r2SCAN gives SrMg$_2$MoN$_4$ (space group #31) (for T = 600 K) a frequency below which heat is carried in 100 nm grains (50%) of 69 cm-1 and a frequency below which heat is carried in 100 nm grains (90%) of 257 cm-1.
r2SCAN+rVV10 gives SnTeSe4 (space group C2/m) (at 600 K) a frequency below which heat is carried in 100 nm grains (50%) of 41 cm-1 and a frequency below which heat is carried in 100 nm grains (90%) of 115 cm-1.
r2SCAN predicts that Na$_5$TaO$_5$ (space group #15) (for T = 600 K) has a frequency below which heat is carried in 100 nm grains (50%) of 62 cm-1 and a frequency below which heat is carried in 100 nm grains (90%) of 391 cm-1.
r2SCAN predicts that Sr$_2$Ni$_2$ZrS$_5$ (space group #12) (for T = 300 K) has a frequency below which heat is carried in 100 nm grains (50%) of 61 cm-1 and a frequency below which heat is carried in 100 nm grains (90%) of 124 cm-1.
r2SCAN+rVV10 gives Ga$_4$SnSb$_2$Se (space group #121) (for T = 300 K) a frequency below which heat is carried in 100 nm grains (50%) of 56 cm-1 and a frequency below which heat is carried in 100 nm grains (90%) of 108 cm-1.
r2SCAN+U+rVV10 gives CsTi$_2$Cl$_7$ (space group #13) (for T = 300 K) a frequency below which heat is carried in 100 nm grains (50%) of 38 cm-1 and a frequency below which heat is carried in 100 nm grains (90%) of 230 cm-1.
r2SCAN gives cubic perovskite caesium calcium hydride (for T = 300 K) a frequency below which heat is carried in 100 nm grains (50%) of 143 cm-1 and a frequency below which heat is carried in 100 nm grains (90%) of 173 cm-1.
r2SCAN predicts that sodium zirconium arsenate (space group #167) (for T = 300 K) has a frequency below which heat is carried in 100 nm grains (50%) of 81 cm-1 and a frequency below which heat is carried in 100 nm grains (90%) of 268 cm-1.
r2SCAN+rVV10 gives selenium monosulfide (space group #1) (for T = 300 K) a frequency below which heat is carried in 100 nm grains (50%) of 39 cm-1 and a frequency below which heat is carried in 100 nm grains (90%) of 109 cm-1.
r2SCAN gives Cu$_2$CdSiS$_4$ (space group #121) (for T = 600 K) a frequency below which heat is carried in 100 nm grains (50%) of 42 cm-1 and a frequency below which heat is carried in 100 nm grains (90%) of 75 cm-1.
r2SCAN+rVV10 gives ZrSeS (space group #11) (for T = 300 K) a frequency below which heat is carried in 100 nm grains (50%) of 72 cm-1 and a frequency below which heat is carried in 100 nm grains (90%) of 135 cm-1.
r2SCAN predicts that Cu2MgSiSe4 (space group I-42m) (at 300 K) has a frequency below which heat is carried in 100 nm grains (50%) of 46 cm-1 and a frequency below which heat is carried in 100 nm grains (90%) of 119 cm-1.
r2SCAN predicts that OsSbSe (space group #14) (for T = 300 K) has a frequency below which heat is carried in 100 nm grains (50%) of 90 cm-1 and a frequency below which heat is carried in 100 nm grains (90%) of 155 cm-1.
r2SCAN predicts that Cu2ZnSnS4 (space group Pmn21) (at 300 K) has a frequency below which heat is carried in 100 nm grains (50%) of 52 cm-1 and a frequency below which heat is carried in 100 nm grains (90%) of 108 cm-1.
r2SCAN gives NiSi$_3$P$_4$ (space group #121) (for T = 600 K) a frequency below which heat is carried in 100 nm grains (50%) of 116 cm-1 and a frequency below which heat is carried in 100 nm grains (90%) of 225 cm-1.
r2SCAN+U gives HT-lithium cobaltate (for T = 600 K) a frequency below which heat is carried in 100 nm grains (50%) of 211 cm-1 and a frequency below which heat is carried in 100 nm grains (90%) of 346 cm-1.
r2SCAN gives barium orthotellurate (space group #148) (for T = 600 K) a frequency below which heat is carried in 100 nm grains (50%) of 40 cm-1 and a frequency below which heat is carried in 100 nm grains (90%) of 124 cm-1.
r2SCAN gives magnesium silicofluoride (space group #148) (for T = 300 K) a frequency below which heat is carried in 100 nm grains (50%) of 93 cm-1 and a frequency below which heat is carried in 100 nm grains (90%) of 327 cm-1.
r2SCAN+U predicts that CaFe$_3$O(PO$_4$)$_3$ (space group #11) (for T = 300 K) has a frequency below which heat is carried in 100 nm grains (50%) of 74 cm-1 and a frequency below which heat is carried in 100 nm grains (90%) of 223 cm-1.
r2SCAN predicts that Ba$_2$SrUO$_6$ (space group #14) (for T = 300 K) has a frequency below which heat is carried in 100 nm grains (50%) of 47 cm-1 and a frequency below which heat is carried in 100 nm grains (90%) of 427 cm-1.
r2SCAN gives BaPdPtO6 (space group P312) (at 600 K) a frequency below which heat is carried in 100 nm grains (50%) of 70 cm-1 and a frequency below which heat is carried in 100 nm grains (90%) of 251 cm-1.
r2SCAN gives Cu$_6$TiMoSe$_8$ (space group #111) (for T = 600 K) a frequency below which heat is carried in 100 nm grains (50%) of 41 cm-1 and a frequency below which heat is carried in 100 nm grains (90%) of 74 cm-1.
r2SCAN+U predicts that gamma-sodium ferrite (for T = 300 K) has a frequency below which heat is carried in 100 nm grains (50%) of 68 cm-1 and a frequency below which heat is carried in 100 nm grains (90%) of 191 cm-1.
r2SCAN+rVV10 predicts that Y$_2$GeSe$_4$ (space group #227) (for T = 300 K) has a frequency below which heat is carried in 100 nm grains (50%) of 42 cm-1 and a frequency below which heat is carried in 100 nm grains (90%) of 128 cm-1.